First-principles data

[r2SCAN meta-GGA] hexagonal Na2Rh12Ge7 (#174): crystallographic density Dx = 9.18 g/cm^3, E_compound − E_competing phases = -8 meV per atom, E_coh = 5.00 eV atom⁻¹, Fermi-level density of states = 0.46 per eV per atom
[r2SCAN+rVV10] orthorhombic Mg2(PO4)Cl (#33): crystallographic density Dx = 2.88 g/cm^3, E_compound − E_competing phases = 2 meV per atom, E_coh = 5.26 eV atom⁻¹
[r2SCAN meta-GGA] Hf3Al2 (P42/mnm): crystallographic density Dx = 10.00 g/cm^3, E_compound − E_competing phases = 37 meV per atom, E_coh = 5.63 eV atom⁻¹, Fermi-level density of states = 0.92 per eV per atom; vs experimental value: density = 9.941 g/cm³ (X-ray)
[r2SCAN+rVV10] orthorhombic Li3La3In8 (#71): crystallographic density Dx = 6.44 g/cm^3, E_compound − E_competing phases = 15 meV per atom, E_coh = 3.32 eV atom⁻¹, Fermi-level density of states = 0.32 per eV per atom
[r2SCAN+rVV10] monoclinic HgXe7I8F56 (#12): crystallographic density Dx = 4.55 g/cm^3, E_compound − E_competing phases = 6 meV per atom, E_coh = 2.29 eV atom⁻¹
[r2SCAN+rVV10] orthorhombic Cu2ZnSnTe2Se2 (#42): crystallographic density Dx = 5.91 g/cm^3, E_compound − E_competing phases = 46 meV per atom, E_coh = 3.31 eV atom⁻¹
[HSEsol] Zn7AlSn8As16 (I-4): crystallographic density Dx = 5.47 g/cm^3, E_compound − E_competing phases = 28 meV per atom
[r2SCAN meta-GGA] monoclinic Ta8Sn (#12): crystallographic density Dx = 15.73 g/cm^3, E_compound − E_competing phases = 66 meV per atom, E_coh = 7.44 eV atom⁻¹, Fermi-level density of states = 0.83 per eV per atom